DFT results

At the PBEsol level, RbBi₂NbSe₆ (space group #12) shows a mean distance from the Rb site to its 7 nearest neighbours of 3.517 Å.
According to HSE06, RbSeO₂F (space group #11) has a mean distance from the Rb site to its 7 nearest neighbours of 3.024 Å.